## AgBr₂Rb₃ in I4/mmm
DFT (PBEsol) results
wavenumber of the lowest-lying optical phonon at the Brillouin zone centre (negative if imaginary): 22.38 cm-1
average high-frequency dielectric constant: 3.500
directionally averaged long-wavelength refractive index: 1.871

## Zn4S3Te in P3m1
DFT (r2SCAN) results
electron band mass: 0.18 m_0

## CaGa₂Se₂Te₂ in C2
DFT (PBEsol) results
V/N: 28.8 A^3/atom

## Pb2CdSnSe4 in R3m, +1.6% uniaxial strain along [0001]
DFT (PBEsol) results
V/N: 26.4 A^3/atom

## In2HfZn3 in P4/mmm
mBEEF results
N(E) within ~0.2 eV of EF: 0.355 states/eV per atom

## Al₃La₂Pt in R3̄m, P = 1 GPa
r²SCAN-L results
remark: doubtful: the cell isn't fully relaxed
V/N: 20.8 A^3/atom

## BiF₂Pb₂SbZn₂ in P4mm
DFT (PBEsol) results
computed bandgap energy: 0.00 eV

## Ca₂MgO₃ in P3̄m1
DFT (LDA) results
computed bandgap energy: 3.97 eV